a (001) superlattice of anatase TiO2 and GeO2, 2 and 1 cation planes in turn, stress-free by PBEsol (remark: not checked against measurements) => energy relative to 0.667 anatase TiO2 + 0.333 rutile GeO2 106.0 meV per formula unit